DFT results

- Zn2HgSeTe2 in P3m1, trigonal: Stillinger-Weber (force field) C44 19.58 GPa, Hill-averaged Poisson ratio 0.328, longitudinal sound velocity vl (polycrystalline) 3.501 km s⁻¹, aggregate shear-wave velocity VS 1.771 km s⁻¹, θD^el 194.0 K
- PdCo2Fe in P4mm, tetragonal: PET-OMat-S (machine-learned potential) C44 95.07 GPa, Hill-averaged Poisson ratio 0.317, longitudinal sound velocity vl (polycrystalline) 5.235 km s⁻¹, aggregate shear-wave velocity VS 2.710 km s⁻¹, θD^el 391.0 K
- Ga3InTe2Se2 in P3m1, trigonal: PET-OMat-S+D3(BJ) (machine-learned potential) C44 11.19 GPa
- Co2NiFe in I4/mmm: PET-OMat-S (machine-learned potential) C44 126.1 GPa, Hill-averaged Poisson ratio 0.290, longitudinal sound velocity vl (polycrystalline) 5.680 km s⁻¹, aggregate shear-wave velocity VS 3.090 km s⁻¹, θD^el 460.7 K
- ordered Sn0.25Si0.25Ge0.5 in P-4m2, tetragonal: SevenNet-l3i5 (machine-learned potential) C44 26.65 GPa, Hill-averaged Poisson ratio 0.334, empirically estimated Vickers hardness 3.714 GPa, longitudinal sound velocity vl (polycrystalline) 4.525 km s⁻¹, aggregate shear-wave velocity VS 2.261 km s⁻¹, θD^el 257.6 K
- FeVC in P3m1, trigonal: SevenNet-0 (machine-learned potential) C44 59.04 GPa
- HfSiC2 in P6_3mc, hexagonal: PET-OMAD-S (machine-learned potential) C44 28.76 GPa, Hill-averaged Poisson ratio 0.347
- ordered In1.5Ga0.5S3 in R3, rhombohedral: MACE-MPA-0 (machine-learned potential) C44 15.61 GPa, Hill-averaged Poisson ratio 0.373, longitudinal sound velocity vl (polycrystalline) 4.748 km s⁻¹, aggregate shear-wave velocity VS 2.135 km s⁻¹, θD^el 257.2 K